Calculated properties

Compound & Case & Theory & Remark & Mean F-Sr ICOHP (added F bonded to 2 Sr and 2 Ti, with at least one of those over 0.6 Å above it) [eV] & Mean F-Sr bond order ICOBI (added F bonded to 2 Sr and 2 Ti, with at least one of those over 0.6 Å above it) & Mean F-Ti ICOHP (added F bonded to 2 Sr and 2 Ti, with at least one of those over 0.6 Å above it) [eV] & Mean F-Ti bond order ICOBI (added F bonded to 2 Sr and 2 Ti, with at least one of those over 0.6 Å above it) \\
\hline
tetragonal SrTiO$_{3}$(001) with TiO$_{2}$ termination, initially bare, after exchange of 5.0 O/nm², each for 2 F & 1.21 nm² surface cell & r2SCAN+rVV10 & a rebuilt layer, which a real surface needn't reach; from a provisional projection; the slab may be too thin & -0.51 & 0.05 & -2.20 & 0.24 \\